First-principles data

When an antiparallel bilayer of MgCl2 on PtSe2 with its upper layer shifted 5/6 of the cell's long diagonal from AbC CbA stacking (sites lettered from the bottom, anions in capitals, strained to a common lattice, AbC AcB is at 1/3) is calculated with r2SCAN+rVV10 (remark: not checked against measurements), the energy referenced to the AbC AcB stacking order is 32.85 meV per unit cell, the interlayer spacing d (between the facing atomic planes) is 3.564 Å and the potential step (top vacuum minus bottom vacuum) is 106.8 mV.
We ran rev-vdW-DF2 on a bilayer of PtSSe (S-Pt-Se from the bottom) on PtSe2 midway between AbC AcB and AbC BaC stacking (sites lettered from the bottom, anions in capitals, strained to a common lattice) (remark: not checked against measurements; sensitive to the choice of valence shells) and found that its energy referenced to the AbC AcB stacking order is 23.26 meV per unit cell and its interlayer spacing d (between the facing atomic planes) is 2.888 Å.
When a PtSSe (S-Pt-Se from the bottom) on SnS2 bilayer midway between AbC AcB and AbC BaC stacking (sites lettered from the bottom, anions in capitals, strained to a common lattice) is calculated with r2SCAN+rVV10 (remark: not checked against measurements), the energy referenced to the AbC AcB stacking order is 17.40 meV per unit cell, the interlayer spacing d (between the facing atomic planes) is 3.110 Å and the potential step (top vacuum minus bottom vacuum) is 625.5 mV.
We ran optB86b-vdW on HfSe2 under HfSSe (S-Hf-Se from the bottom), AbC BaC-stacked bilayer (sites lettered from the bottom, anions in capitals, strained to a common lattice) (remark: not checked against measurements; sensitive to the choice of valence shells) and found that its energy referenced to the AbC AcB stacking order is -1.26 meV per unit cell and its interlayer spacing d (between the facing atomic planes) is 3.080 Å.
When ZrS2 under SnSSe (Se-Sn-S from the bottom), AbC BaC-stacked bilayer (sites lettered from the bottom, anions in capitals, strained to a common lattice) is calculated with optB86b-vdW (remark: not checked against measurements; sensitive to the choice of valence shells), the energy referenced to the AbC AcB stacking order is 16.10 meV per unit cell and the interlayer spacing d (between the facing atomic planes) is 3.091 Å.
We ran rev-vdW-DF2 on bilayer CdCl2 (antiparallel, midway between AbC AcB and AbC BaC) (sites lettered from the bottom, anions in capitals) (remark: not checked against measurements) and found that its energy referenced to the AbC AcB stacking order is 13.04 meV per unit cell and its interlayer spacing d (between the facing atomic planes) is 3.081 Å.
When a PtS2 monolayer capped by PtSSe (S-Pt-Se from the bottom), with the cap layer shifted 7/12 of the long in-plane cell diagonal from AbC CbA stacking (sites lettered from the bottom, anions in capitals, strained to a common lattice, AbC AcB is at 1/3) is calculated with r2SCAN+rVV10 (remark: not checked against measurements), the energy referenced to the AbC AcB stacking order is 15.30 meV per unit cell, the interlayer spacing d (between the facing atomic planes) is 2.951 Å and the potential step (top vacuum minus bottom vacuum) is 646.3 mV.
We ran r2SCAN+rVV10 on ZrSSe (S-Zr-Se from the top) on PtSe2 in the AbC CbA stacking (sites lettered from the bottom, anions in capitals, strained to a common lattice) (remark: not checked against measurements) and found that its energy referenced to the AbC AcB stacking order is 72.32 meV per unit cell, its interlayer spacing d (between the facing atomic planes) is 3.743 Å and its potential step (top vacuum minus bottom vacuum) is -88.2 mV.
We ran optB86b-vdW on a bilayer of BiTeCl (Te-Bi-Cl from the bottom) midway between AbC AcB and AbC BaC stacking (sites lettered from the bottom, anions in capitals) (remark: not checked against measurements; sensitive to the choice of valence shells) and found that its energy referenced to the AbC AcB stacking order is 18.52 meV per unit cell and its interlayer spacing d (between the facing atomic planes) is 3.155 Å.